1. RuGdSi [P4/nmm]: r2SCAN heat of formation -0.9 eV per atom
2. Th₃CeO₈ [I4/mmm]: r2SCAN density ρ 9.30 g/cm^3, E_hull (compound itself excluded from the hull) 6 meV atom⁻¹, E_coh 7.78 eV per atom
3. MnPbCs₂Cl₆ [Fm3̄m]: r2SCAN+U heat of formation -1.9 eV per atom
4. Sr3(AsO4)2 [R-3m]: r2SCAN volume per atom 14 Å3/atom
5. PdHgCs₂I₆ [I4/mmm]: r2SCAN+rVV10 net spin moment 0.0 μB per atom
6. NaKSO₄ [Cc]: HSE06 calculated electronic band gap 7.1 eV
7. Rb8Mn4F19 [Pm-3m]: HSE06 maximum magnetic moment on an individual atom 4.23 Bohr magnetons, magnetisation μ0M 0.14 T, energy change from FM to the most stable non-FM ordering -36 meV per magnetic atom
8. AgTiZr [I4mm]: r2SCAN modulus of rigidity 46 GPa, modulus of elasticity in tension 122 GPa
9. Rb2NiP2 [Cmcm]: r2SCAN net spin moment 0.0 μB per atom
10. TlBiHg2S4 [P2/c]: HSE06 calculated Eg (direct) 1.91 eV
11. cubic Rb₂GeF₆: HSE06 calculated Eg (direct) 8.87 eV
12. Fe₈H [I4̄m2]: r2SCAN volume per atom 11 Å3/atom
13. U₅ON₃ [P3m1]: r2SCAN volume per atom 15 Å3/atom
14. VPuO₃ [Pnma]: r2SCAN+U (remark: the magnetic order is undecided) maximum magnetic moment on an individual atom 4.35 Bohr magnetons, magnetisation μ0M 0.00 T, energy change from FM to the most stable non-FM ordering -7 meV per magnetic atom
15. calcite LuBO₃ [R3̄c]: PBE calculated electronic band gap 5.0 eV
16. BaCrRuH7 [P42/mmc]: r2SCAN volume per atom 11 Å3/atom